PBEsol gives triclinic AuFeIBr₃ in P1, triclinic a computed bandgap energy of 0.61 eV.

SCAN predicts that NiAs-type PtSn (+3.6% shear strain between [11-20] and [1-100]) has a computed bandgap energy of 0.00 eV. In experiments on unstrained PtSn (B8_1, P63/mmc), the band gap is 0 eV (a metal, no gap).

PBEsol gives cubic Ba₂FePbO₆ in Fm-3m, cubic (at 9 GPa) (remark: not the ground state) a computed bandgap energy of 0.00 eV.

TM predicts that Sr2ZrPbO6 in Pmna has a computed bandgap energy of 1.26 eV.

HSE06 gives trigonal Cd₃Zn₅S₆Te₂ in P3m1, trigonal a computed bandgap energy of 1.17 eV.

GW (G0W0@r2SCAN) predicts that trigonal CdHg₃Zn₄Se₈ in P3m1, trigonal (-0.8% biaxial strain in the (10-10) plane) has a computed bandgap energy of 0.54 eV.

HSEsol gives trigonal NbTi₂SSe₅ in P3m1, trigonal a computed bandgap energy of 0.00 eV.

PBEsol gives CuAg3Zn2Si2S8 in P1 (+2% uniaxial strain along [010]) a computed bandgap energy of 1.23 eV.